Simulation summary

In6GaPAs6 [Imm2, no. 44], +2.4% shear strain between [010] and [001] by PBE → nearest-neighbor distance averaged over all atoms 2.617 Å, shortest center-to-vertex distance in the As coordination polyhedron 2.532 Å, distance from As to its farthest first-shell neighbor 2.680 Å
InAl5Sb6 (indium aluminum antimonide) [P31m, no. 157], +2.4% biaxial strain in the (10-10) plane, other dimensions held by PBE → nearest-neighbor distance averaged over all atoms 2.743 Å, shortest center-to-vertex distance in the Al coordination polyhedron 2.712 Å, distance from Al to its farthest first-shell neighbor 2.770 Å
HfZrGeSiO8 [I-4], -2.4% uniaxial strain along [001], other dimensions held by PBEsol → nearest-neighbor distance averaged over all atoms 1.780 Å, shortest center-to-vertex distance in the Zr coordination polyhedron 2.104 Å, distance from Zr to its farthest first-shell neighbor 2.250 Å
tetragonal Mn2Sb [P4/nmm], +3% uniaxial strain along [001], other dimensions held by PBE → nearest-neighbor distance averaged over all atoms 2.698 Å, shortest center-to-vertex distance in the Sb coordination polyhedron 2.765 Å, distance from Sb to its farthest first-shell neighbor 2.849 Å
SnZnTe2 (tin zinc telluride), two-dimensional crystal, -1.5% biaxial strain in its plane by PBEsol → nearest-neighbor distance averaged over all atoms 2.673 Å, vertical distance between the top and bottom atoms 5.112 Å, shortest center-to-vertex distance in the Sn coordination polyhedron 2.713 Å, distance from Sn to its farthest first-shell neighbor 2.910 Å
1T-HfS2 [P-3m1], +3.38% shear strain between [1-100] and [0001] by PBE+D3(BJ) → nearest-neighbor distance averaged over all atoms 2.535 Å, shortest center-to-vertex distance in the S coordination polyhedron 2.535 Å, distance from S to its farthest first-shell neighbor 2.537 Å
Na6Cr2O8BrCl [P4mm], on the lattice of Ag6Cr2O8BrCl by LDA → nearest-neighbor distance averaged over all atoms 1.993 Å, average distance from the Na site to its 6 nearest neighbors 2.482 Å
HfSi3O8 [Immm], on the lattice of GeSi3O8 by PBE → nearest-neighbor distance averaged over all atoms 1.769 Å, average distance from the Hf site to its 6 nearest neighbors 1.972 Å
TaAsCl, sheet, +0.8% uniaxial strain along a shortest lattice vector by PBEsol (remark: doubtful: the cells may differ in a second way, such as a distortion that only some of them made, so their differences needn't come from the stated change) → nearest-neighbor distance averaged over all atoms 2.565 Å, vertical distance between the top and bottom atoms 3.805 Å, shortest center-to-vertex distance in the As coordination polyhedron 2.708 Å, distance from As to its farthest first-shell neighbor 2.711 Å, transverse in-plane strain ε_trans -1.803 %
SrPbTi2O6 [Pmm2], +3.6% uniaxial strain along [010], other dimensions held by PBE → nearest-neighbor distance averaged over all atoms 2.004 Å, shortest center-to-vertex distance in the Ti coordination polyhedron 1.749 Å, distance from Ti to its farthest first-shell neighbor 2.115 Å
Ti3Mo3C4Si2 [P3m1, no. 156], +1.6% biaxial strain in the (0001) plane, other dimensions held by PBEsol → nearest-neighbor distance averaged over all atoms 2.206 Å, shortest center-to-vertex distance in the Ti coordination polyhedron 2.101 Å, distance from Ti to its farthest first-shell neighbor 2.201 Å
dwornikite (H2NiSO5), +2% uniaxial strain along [001], other dimensions held by PBE → nearest-neighbor distance averaged over all atoms 1.394 Å, shortest center-to-vertex distance in the S coordination polyhedron 1.480 Å, distance from S to its farthest first-shell neighbor 1.509 Å
RbKCu2O4 (rubidium potassium copper oxide) [Amm2, no. 38], +1.6% biaxial strain in the (001) plane, other dimensions held by PBEsol → nearest-neighbor distance averaged over all atoms 2.057 Å, shortest center-to-vertex distance in the Rb coordination polyhedron 2.750 Å, distance from Rb to its farthest first-shell neighbor 2.921 Å
In4Ga3AlN8 (indium gallium aluminum nitride) [Pm, no. 6], +3% shear strain between [001] and [010] by PBE → nearest-neighbor distance averaged over all atoms 2.011 Å, shortest center-to-vertex distance in the In coordination polyhedron 2.109 Å, distance from In to its farthest first-shell neighbor 2.240 Å
ordered W0.5Mo0.5N [Pmc21, no. 26], -2.4% biaxial strain in the (010) plane, other dimensions held by PBEsol → nearest-neighbor distance averaged over all atoms 2.115 Å, shortest center-to-vertex distance in the W coordination polyhedron 2.111 Å, distance from W to its farthest first-shell neighbor 2.142 Å
Sr2SnO4 (strontium tin oxide) [I4/mmm, no. 139], on the lattice of Sr2MoO4 by PBEsol → nearest-neighbor distance averaged over all atoms 2.113 Å, average distance from the Sn site to its 6 nearest neighbors 1.994 Å
TiSnS4, sheet, -3% biaxial strain in its plane by PBE → nearest-neighbor distance averaged over all atoms 2.463 Å, vertical distance between the top and bottom atoms 2.995 Å, shortest center-to-vertex distance in the S coordination polyhedron 2.436 Å, distance from S to its farthest first-shell neighbor 2.589 Å
CuSiP2 [I-42d, no. 122], +2.4% biaxial strain in the (001) plane, other dimensions held by PBE → nearest-neighbor distance averaged over all atoms 2.314 Å, shortest center-to-vertex distance in the Si coordination polyhedron 2.311 Å, distance from Si to its farthest first-shell neighbor 2.311 Å
ordered PdSe0.5Te0.5, two-dimensional crystal by PBEsol → nearest-neighbor distance averaged over all atoms 2.509 Å, vertical distance between the top and bottom atoms 3.627 Å, a 4.010 Å, average distance from the Pd site to its 7 nearest neighbors 2.663 Å
Li2RhIn intermetallic [F-43m, no. 216], on the lattice of Li2AgIn by PBEsol → nearest-neighbor distance averaged over all atoms 2.807 Å, average distance from the Rh site to its 8 nearest neighbors 2.807 Å
Cu2WS4, sheet, +4% uniaxial strain in its plane, at right angles to a shortest lattice vector by PBEsol → nearest-neighbor distance averaged over all atoms 2.258 Å, vertical distance between the top and bottom atoms 2.547 Å, shortest center-to-vertex distance in the Cu coordination polyhedron 2.308 Å, distance from Cu to its farthest first-shell neighbor 2.331 Å, transverse in-plane strain ε_trans -0.375 %
HfRuSe4 [P4/mmm], on the lattice of HfSnSe4 by PBEsol → nearest-neighbor distance averaged over all atoms 2.832 Å, average distance from the Ru site to its 4 nearest neighbors 2.809 Å
RuGe (ruthenium germanide) [Pm-3m, no. 221], on the lattice of RuSi by PBE → nearest-neighbor distance averaged over all atoms 2.542 Å, average distance from the Ge site to its 8 nearest neighbors 2.542 Å
Fe9PtPd2 [Cmmm], +1.8% shear strain between [100] and [010] by PBEsol → nearest-neighbor distance averaged over all atoms 2.579 Å, shortest center-to-vertex distance in the Pt coordination polyhedron 2.584 Å, distance from Pt to its farthest first-shell neighbor 2.615 Å